Calculations on Al₂Pt (No. 225) (fluorite type, uniaxial deformation normal to (110), transverse strains held at zero) with r²SCAN (remark: past the first instability in r2SCAN) yield a distance between the Pt-Al neighbours that the load stretches most (at 18% tensile strain) of 2.838 Å, a distance between the Pt-Al neighbours that the load stretches most (at 21% tensile strain) of 2.895 Å, a distance between the Pt-Al neighbours that the load stretches most (at 24% tensile strain) of 2.955 Å and a distance between the Pt-Al neighbours that the load stretches most (at 27% tensile strain) of 3.013 Å.